First-principles data

HSE gives a Si vacancy near the SiO2/4H-SiC(1-100) interface (0.2 Å into 4H-SiC from interface 2, site bonded to 3 C + 1 O) (remark: one site in one model; a metastable level; the defect moves or rebonds away from this site; a broken-symmetry spin state; this method missed its lab check) an E_t − E_v (0/-1), 4H-SiC of 2.40 eV, a (0/-1) level below E_C of 4H-SiC of 0.73 eV, a Fermi level above the amorphous SiO2 VBM at which charge states 0 and -1 have equal formation energy of 4.90 eV and a depth of the (0/-1) defect level below the conduction band edge of amorphous SiO2 of 2.57 eV.